DFT results

orthorhombic Ba2Al3Si [Pmm2, no. 25] by r2SCAN => volume 29.8 Å³ per atom
monoclinic LiCa2PaTe4 [P2/m, no. 10] by r2SCAN+rVV10 => sizes of spin moments (with spin-orbit coupling, Pa) 1.38 μB
orthorhombic RaSiN2 [Cmce, no. 64] by r2SCAN => electron mass (along b) 0.21 m_e, electron mass (along c) 0.39 m_e, electron mass (along a) 0.41 m_e
orthorhombic Sr2Si5N8 [Pmn21, no. 31] by r2SCAN => elastic constant (C44) 112 GPa, elastic constant (C55) 106 GPa, elastic constant (C66) 60.2 GPa
triclinic SrAg2ScF8 [P-1, no. 2] by HSE06 => theoretical least direct gap 0.70 eV
trigonal Cr2Te3 [P-31c, no. 163] by r2SCAN => unscreened plasma energy of free electrons 1.73 eV, least unscreened plasma energy over polarisations 1.56 eV, lowest plasmon 17.88 eV, sunlight absorbed by an opaque piece 60 %, daylight through a 10 nm film 39 %, width of hyperbolic range 0.00 eV
trigonal Rb2LiCrBr6 [P-3m1, no. 164] by r2SCAN+U+rVV10 => volume 29.0 Å³ per atom
orthorhombic VNiRuIr [Pmmm, no. 47] by r2SCAN => formation energy -0.33 eV per atom
ZrPd14Au [P4/mmm] by r2SCAN => states at the Fermi level 1.08 per eV per atom
monoclinic Sc6SbP3S2 [C2/m, no. 12] by r2SCAN => absorption of a small sphere in water (400 to 700 nm) 12 μm²/μm³, absorption of a small sphere in water (700 to 1350 nm) 12 μm²/μm³
monoclinic Tl2Mg2US6 [C2/m, no. 12] by r2SCAN+rVV10 => formation energy -1.21 eV per atom
tetragonal CsReF8 [P4/nmm, no. 129] by r2SCAN => bulk over shear modulus 2.79, longitudinal sound speed 2.19 km/s, transverse sound speed 1.08 km/s, mean sound speed 1.21 km/s, Debye temperature 144 K, minimum lattice thermal conductivity 0.38 W/(m K)
monoclinic RbYP2O7 [P21/c, no. 14] by r2SCAN => mean Bader charge (Rb) 0.91 e, mean Bader charge (Y) 2.37 e, mean Bader charge (P) 3.88 e, mean Bader charge (O) -1.58 e
orthorhombic Nb6ZnSn [Cmmm, no. 65] by r2SCAN => elastic constant (C44) 22.6 GPa, elastic constant (C55) 113 GPa, elastic constant (C66) 114 GPa
Ti2TaMo2 [R-3m] by r2SCAN => unscreened plasma energy of free electrons 4.03 eV, least unscreened plasma energy over polarisations 3.93 eV, lowest plasmon 10.56 eV, sunlight absorbed by an opaque piece 38 %, daylight through a 10 nm film 20 %, width of hyperbolic range 0.00 eV
BaPtPb3 [I4mm] by r2SCAN => reflectance (450 nm) 54 %, reflectance (550 nm) 57 %, reflectance (633 nm) 58 %, reflectance (650 nm) 59 %
cubic Sc2Ir6C [Fm-3m, no. 225] by r2SCAN => states at the Fermi level 0.32 per eV per atom
monoclinic ScPd8Ga2 [C2/m, no. 12] by r2SCAN => interband ε2 (0.5 eV) 76, interband ε2 (0.75 eV) 52, interband ε2 (1 eV) 39, interband ε2 (1.25 eV) 29, interband ε2 (1.5 eV) 24, interband ε2 (2 eV) 18
orthorhombic SnCO3 [Pnma, no. 62] by r2SCAN => formation energy -1.34 eV per atom
monoclinic Ba2ZnF6 [P21/c, no. 14] by r2SCAN => volume 17.1 Å³ per atom
tetragonal SrPt4Zn8 [I4/mmm, no. 139] by r2SCAN => width of hyperbolic range 0.00 eV, mean interband ε2 from 800 to 2500 nm 39
orthorhombic Ca2PdGe [Amm2, no. 38] by r2SCAN => unscreened plasma energy of free electrons 3.51 eV, least unscreened plasma energy over polarisations 2.08 eV, lowest plasmon 6.65 eV, plasmonic quality −ε1/ε2 at 633 nm 0.07, sunlight absorbed by an opaque piece 53 %, daylight through a 10 nm film 40 %
cubic In7Te [Fm-3m, no. 225] by r2SCAN => volume 28.0 Å³ per atom
orthorhombic Y2BiOsO8 [Cmmm, no. 65] by r2SCAN => nearest neighbours (Os–O) 1.88 Å, nearest neighbours (Bi–O) 2.16 Å, nearest neighbours (Y–O) 2.17 Å